First-principles data

binary-encounter-Bethe (BEB) theory on G0W0 levels//ωB97X-D3(BJ) run on gaseous MoCl5(NiPr2), name: pentachloro(diisopropylamido)molybdenum (remark: not checked against measurements; spin-contaminated) finished: electron-impact ionization rate constant (Maxwellian EEDF, T_e = 2 eV) = 9.3e-16 m³/s, electron-impact ionization rate constant (Maxwellian EEDF, T_e = 3 eV) = 8.3e-15 m³/s, electron-impact ionization rate constant (Maxwellian EEDF, T_e = 5 eV) = 5.7e-14 m³/s, electron-impact ionization rate constant (Maxwellian EEDF, T_e = 10 eV) = 3e-13 m³/s
binary-encounter-Bethe (BEB) theory on G0W0 levels//ωB97X-D3(BJ) run on gaseous AlHEt2, name: diethylhydridoaluminium (remark: not checked against measurements) finished: electron-impact ionization rate constant (Maxwellian EEDF, T_e = 2 eV) = 4.1e-16 m³/s, electron-impact ionization rate constant (Maxwellian EEDF, T_e = 3 eV) = 3.4e-15 m³/s, electron-impact ionization rate constant (Maxwellian EEDF, T_e = 5 eV) = 2.3e-14 m³/s, electron-impact ionization rate constant (Maxwellian EEDF, T_e = 10 eV) = 1.2e-13 m³/s